DFT results

DFT-HSE06 gives Ti on Si's site near the interface of SiO2 on Si(001) (model 3) (1.6 Å into the amorphous SiO2 from interface 2, at a site bonded to 4 O, Fermi level at the VBM of Si, against hcp Ti and Si) (remark: one site in one model; a hybrid's energy for a metal is a doubtful reference; not checked against measurements) an E_form(q = 0) of -0.78 eV. RPBE on r²SCAN geometries predicts that copper diffusing by the vacancy mechanism in RuSi (Pm-3m, cubic) (substituting for Si, as a complex with a vacant Si site) (remark: not checked against measurements; may not be converged with the cell's size) has a vacancy–solute binding energy, positive for attraction of -0.22 eV.